With SCAN, we obtain for a neutral La vacancy in La2BiO2 (I4/mmm) (25-atom cell) (remark: doubtful) a D(E) averaged from about 0.4 eV below to about 0.4 eV above EF of 0.281 states/eV per atom.
Calculations on hexagonal WN (P63mc) with PBE yield a D(E) averaged from about 0.4 eV below to about 0.4 eV above EF of 0.660 states/eV per atom.
Calculations on tetragonal Si2GeC (P-4m2) with PBEsol yield a D(E) averaged from about 0.4 eV below to about 0.4 eV above EF of 0.195 states/eV per atom.
With WC, we obtain for W substituting for Hf (site 1 of 2) in Hf4ZrC5 (R-3m) (25% W) a D(E) averaged from about 0.4 eV below to about 0.4 eV above EF of 0.221 states/eV per atom.